Calculated properties

LiScF4 [R-3m], +1.5% shear strain between [0001] and [1-100]
functional: vdW-DF2
strain energy per atom: 0.294 meV atom⁻¹
shear component of the stress tensor: 0.571 GPa

Ba2YGaTe5 [Cmc21], -3.6% uniaxial strain along [001], other dimensions held
functional: DFT-LDA
remark: doubtful
strain energy per atom: 6.984 meV atom⁻¹

Al2 In1 N7 Sc4 [R3m], +1.5% uniaxial strain along [1-100], other dimensions held
functional: GGA-PBE
strain energy per atom: 2.786 meV atom⁻¹
uniaxial stress (+ tensile, − compressive): 5.669 GPa

Al1 O3 Y1 [R-3c], +3% biaxial strain in the (0001) plane
functional: PET-OMat-S (machine-learned potential)
strain energy per atom: 26.18 meV atom⁻¹
average in-plane normal stress (+ tensile, − compressive): 12.93 GPa

wurtzite CdSe [P6_3mc], +1.6% biaxial strain in the (0001) plane
functional: bond-order (force field)
strain energy per atom: 3.821 meV atom⁻¹
average in-plane normal stress (+ tensile, − compressive): 1.399 GPa

Ge1 S3 Se1 Sn1 [Ima2], +3% biaxial strain in the (001) plane, other dimensions held
functional: PET-OMAD-S (machine-learned potential)
strain energy per atom: 11.39 meV atom⁻¹
average in-plane normal stress (+ tensile, − compressive): 2.601 GPa

ordered Mg0.25Zn0.75O [Pmm2], -1.6% uniaxial strain along [100]
functional: rigid-ion Morse (force field)
strain energy per atom: 0.956 meV atom⁻¹
uniaxial stress (+ tensile, − compressive): -1.661 GPa

Sn2S3Se [Imm2], +0.75% biaxial strain in the (001) plane
functional: PBE+D3(BJ)
strain energy per atom: 0.574 meV atom⁻¹
average in-plane normal stress (+ tensile, − compressive): 0.496 GPa

cubic perovskite SrNbO3 [Pm-3m], +1% uniaxial strain along [001]
functional: GGA-PBEsol
strain energy per atom: 1.066 meV atom⁻¹
uniaxial stress (+ tensile, − compressive): 2.901 GPa

zinc-blende HfC, +2.4% uniaxial strain along [111], other dimensions held
functional: rev-vdW-DF2
strain energy per atom: 6.996 meV atom⁻¹
uniaxial stress (+ tensile, − compressive): 6.011 GPa

LiNbO3 [C2/m], -2.25% biaxial strain in the (010) plane, other dimensions held
functional: CHGNet 0.3.0+D3(BJ) (machine-learned potential)
strain energy per atom: 2.915 meV atom⁻¹
average in-plane normal stress (+ tensile, − compressive): -1.748 GPa

ScGa2PO7 [Cm], -0.75% uniaxial strain along [010]
functional: DFT-LDA
strain energy per atom: 0.284 meV atom⁻¹
uniaxial stress (+ tensile, − compressive): -0.794 GPa

S5 Se1 W3, sheet, +2.25% uniaxial strain along a shortest lattice vector, other dimensions held
functional: r²SCAN
strain energy per atom: 6.529 meV atom⁻¹
uniaxial membrane stress (negative in compression): 3.130 N/m

ordered W0.75Mo0.25S2 [Imm2], +0.75% biaxial strain in the (010) plane
functional: PET-OMAD-S+D3(BJ) (machine-learned potential)
strain energy per atom: 1.820 meV atom⁻¹
average in-plane normal stress (+ tensile, − compressive): 2.320 GPa

Au1 Bi1 Co1 In1 [Pmn2_1], +4.5% shear strain between [001] and [010]
functional: PET-OMAD-S (machine-learned potential)
strain energy per atom: 3.538 meV atom⁻¹
shear component of the stress tensor: 1.232 GPa

ordered FeGe0.5Si0.5 [P-6m2], +1% biaxial strain in the (0001) plane
functional: MACE-MPA-0 (machine-learned potential)
strain energy per atom: 2.938 meV atom⁻¹
average in-plane normal stress (+ tensile, − compressive): 3.361 GPa

B2 HfRu, -3% biaxial strain in the (110) plane, other dimensions held
functional: MACE-MPA-0 (machine-learned potential)
strain energy per atom: 46.31 meV atom⁻¹
average in-plane normal stress (+ tensile, − compressive): -15.61 GPa

delta′-NbN, +2% biaxial strain in the (0001) plane
functional: PET-OMat-S (machine-learned potential)
strain energy per atom: 17.10 meV atom⁻¹
average in-plane normal stress (+ tensile, − compressive): 12.12 GPa

ordered Ta0.5Nb0.5P [Imm2], +1.5% shear strain between [010] and [001]
functional: LAK
strain energy per atom: 1.115 meV atom⁻¹
shear component of the stress tensor: 1.513 GPa

O8 Sc1 Ta2 Y1 [P2], +0.75% biaxial strain in the (010) plane
functional: PET-OMat-S (machine-learned potential)
strain energy per atom: 1.326 meV atom⁻¹
average in-plane normal stress (+ tensile, − compressive): 2.249 GPa

SiCO4 [C2221], -3.6% uniaxial strain along [001]
functional: MACE-MPA-0 (machine-learned potential)
strain energy per atom: 3.790 meV atom⁻¹
uniaxial stress (+ tensile, − compressive): -3.212 GPa

tetragonal PbTiO3 [P4mm], +2.4% uniaxial strain along [100]
functional: PET-OMat-S (machine-learned potential)
strain energy per atom: 2.932 meV atom⁻¹
uniaxial stress (+ tensile, − compressive): 2.812 GPa

ordered Zr0.75Hf0.25O2 [P-4m2], -1% biaxial strain in the (001) plane
functional: PET-OMat-S (machine-learned potential)
strain energy per atom: 3.948 meV atom⁻¹
average in-plane normal stress (+ tensile, − compressive): -5.575 GPa

Bi1 Nb1 Se4, sheet, +1.5% uniaxial strain in its plane, at right angles to a shortest lattice vector, other dimensions held
functional: GGA-PBE
strain energy per atom: 1.883 meV atom⁻¹
uniaxial membrane stress (negative in compression): 0.895 N/m